First-principles data

Formula	Space group	System	Theory	Remark	Result	experimental value
cubic CdS(110)	#216	-	HSE06, as a correction to r2SCAN+rVV10	-	IP (HSE06) 6.66 eV; HSE06 electron affinity 4.52 eV	CdS (P63mc): electron affinity 4.5 eV (n-type); CdS (phase not stated): ionisation energy 6.7 eV (single crystal, (110) face, 1x1 surface)
NiSb2O6	P42/mnm	(110) surface	HSE06, as a correction to r2SCAN+U+rVV10	-	IP (HSE06) 9.12 eV; hybrid-functional (HSE06) electron affinity at the most stable facet 6.23 eV	-
spinel Cr2MgO4(310)	-	-	HSE06, as a correction to r2SCAN+rVV10	-	IP (HSE06) 6.52 eV; hybrid-functional (HSE06) electron affinity at the most stable facet 1.75 eV	-
Al2Ag2Te3Se(11-1)	#5	-	HSE06, as a correction to r2SCAN+rVV10	-	IP (HSE06) 5.76 eV; hybrid-functional (HSE06) electron affinity at the most stable facet 3.57 eV	-
Pt2TlS3(0001)	#164	-	HSE06, as a correction to r2SCAN+rVV10	-	IP (HSE06) 4.92 eV; HSE06 electron affinity 3.70 eV	-
Cu2ZnSiTe4	I-42m	(100) surface	HSE06, as a correction to r2SCAN+rVV10	a learned potential puts a cut that couldn't be used 0.05 J/m² lower	IP (HSE06) 6.09 eV; HSE06 electron affinity 4.92 eV	-
Zr3CaSr2O9(001)	#123	-	HSE06, as a correction to r2SCAN+rVV10	a learned potential puts a cut that couldn't be used 0.48 J/m² lower; the crystal distorts in a learned potential	IP (HSE06) 5.52 eV; HSE06 electron affinity 0.64 eV	-
In2Li2SiS6(010)	#9	atoms: as cut, against: water	HSE06, as a correction to r2SCAN+rVV10	-	IP (HSE06) 6.91 eV; HSE06 electron affinity 3.67 eV	-
CuTbPbSe3(001)	#62	-	HSE06, as a correction to r2SCAN+rVV10	4f levels left out	IP (HSE06) 4.72 eV; hybrid-functional (HSE06) electron affinity at the most stable facet 2.63 eV	-
Bi4GeTe7(0001)	#164	-	HSE06, as a correction to r2SCAN+rVV10	-	IP (HSE06) 4.88 eV; hybrid-functional (HSE06) electron affinity at the most stable facet 4.15 eV	-
Bi2Se3	Pnma	(100) surface	HSE06, as a correction to r2SCAN+rVV10	-	IP (HSE06) 5.52 eV; HSE06 electron affinity 4.10 eV	-
In3PTe3(100)	#31	-	HSE06, as a correction to r2SCAN+rVV10	-	IP (HSE06) 5.06 eV; hybrid-functional (HSE06) electron affinity at the most stable facet 4.49 eV	-
ZnSrBaP2(100)	#36	-	HSE06, as a correction to r2SCAN+rVV10	-	IP (HSE06) 3.59 eV; HSE06 electron affinity 2.30 eV	-
Zr3SiO8	I-42m	(001) surface	HSE06, as a correction to r2SCAN+rVV10	-	IP (HSE06) 8.69 eV; hybrid-functional (HSE06) electron affinity at the most stable facet 3.03 eV	-
SnLiRbO2(001)	#12	atoms: as cut	HSE06, as a correction to r2SCAN+rVV10	-	IP (HSE06) 1.75 eV; HSE06 electron affinity -0.64 eV	-
ZnCdHg2S4(102)	#121	-	HSE06, as a correction to r2SCAN+rVV10	-	IP (HSE06) 6.37 eV; HSE06 electron affinity 4.96 eV	-
SiAs4Se8	F-43m	(100) surface	HSE06, as a correction to r2SCAN+rVV10	-	IP (HSE06) 5.27 eV; HSE06 electron affinity 4.23 eV	-
Ga2SiTe(101)	#122	-	HSE06, as a correction to r2SCAN+rVV10	-	IP (HSE06) 4.84 eV; hybrid-functional (HSE06) electron affinity at the most stable facet 3.47 eV	-
Al2CaO4(10-1)	#4	atoms: as cut, against: SiC	HSE06, as a correction to r2SCAN	-	IP (HSE06) 5.82 eV; HSE06 electron affinity -0.19 eV	-
Mo2AlNaO8(001)	#15	atoms: as cut, against: CdTe	HSE06, as a correction to r2SCAN+rVV10	-	IP (HSE06) 7.52 eV; HSE06 electron affinity 2.20 eV	-
Zn3MgTe4(110)	#121	against: ZnTe	HSE06, as a correction to r2SCAN+rVV10	-	IP (HSE06) 5.83 eV; HSE06 electron affinity 3.38 eV	-
Zn5SeS4(1110)	#119	-	HSE06, as a correction to r2SCAN+rVV10	-	IP (HSE06) 6.57 eV; hybrid-functional (HSE06) electron affinity at the most stable facet 3.44 eV	-
thortveitite (Sc2Si2O7)	C2/m	(110) surface	HSE06, as a correction to r2SCAN+rVV10	about 0.6 eV more on a face of like energy	IP (HSE06) 8.69 eV; hybrid-functional (HSE06) electron affinity at the most stable facet 2.27 eV	-
BaTe3(100)	#113	-	HSE06, as a correction to r2SCAN+rVV10	-	IP (HSE06) 5.67 eV; hybrid-functional (HSE06) electron affinity at the most stable facet 4.17 eV	-
defect chalcopyrite Ga2HgSe4(100)	#82	-	HSE06, as a correction to r2SCAN+rVV10	about 0.3 eV less on a face of like energy	IP (HSE06) 6.72 eV; HSE06 electron affinity 4.95 eV	-
MgLi2SiO4(010)	#7	-	HSE06, as a correction to r2SCAN+rVV10	-	IP (HSE06) 7.11 eV; HSE06 electron affinity 0.15 eV	-
Sc4C3	I-43d	(100) surface, atoms: as cut	HSE06, as a correction to r2SCAN+rVV10	-	IP (HSE06) 3.90 eV; HSE06 electron affinity 3.03 eV	-
rock-salt ScN(100)	#225	atoms: as cut	HSE06, as a correction to r2SCAN	-	IP (HSE06) 4.02 eV; HSE06 electron affinity 3.12 eV	-
In2GeTe(110)	#122	-	HSE06, as a correction to r2SCAN+rVV10	-	IP (HSE06) 4.91 eV; hybrid-functional (HSE06) electron affinity at the most stable facet 4.42 eV	-
monoclinic Sm2O3(010)	-	-	HSE06, as a correction to r2SCAN	4f levels left out	IP (HSE06) 5.43 eV; HSE06 electron affinity 0.17 eV	-
pyrite RuS2(100)	-	-	HSE06, as a correction to r2SCAN+rVV10	-	IP (HSE06) 5.96 eV; HSE06 electron affinity 4.09 eV	-
SrBi2O4	C2/m	(100) surface	HSE06, as a correction to r2SCAN+rVV10	-	IP (HSE06) 5.21 eV; HSE06 electron affinity 1.49 eV	-